Simulation summary

According to LAK on r2SCAN geometries, an O atom (neighbours Zn at 1.88 Å (which has 3 O), Zn at 1.92 Å (4 O), Zn at 1.98 Å (4 O); 3.53 Å from the defect) at an O vacancy holding one H (charge 0; as H on metal; the missing O was bonded to 1 In and 3 Zn; nearest metals Zn at 1.6 Å, In at 2.1 Å, Zn at 2.1 Å, Zn at 2.1 Å and Zn at 3.1 Å) in amorphous In-Zn mixed oxide with a molar In-to-Zn ratio of 1:3 (remark: not checked against measurements; a learned potential made the glass; it may ionize in a larger cell; this form is never the stable one in HSE06) has an isotropic ¹⁷O hyperfine coupling of -32.1 MHz, a principal ¹⁷O hyperfine value (smallest in size) of -23.2 MHz, a principal ¹⁷O hyperfine value (middle in size) of -23.4 MHz and a principal ¹⁷O hyperfine value (largest in size) of -49.8 MHz.